Simulation summary

| crystal | space group | method | remark | result |
|---|---|---|---|---|
| monoclinic W2BaSe6 | C2/m | PET-MAD-S 1.6 (machine-learned potential) | - | volume 28.8 Å³ per atom |
| tetragonal In2LiSbTe2 | I-4m2 | PBEsol | without LO-TO splitting | highest zone-center phonon 334 cm⁻¹ |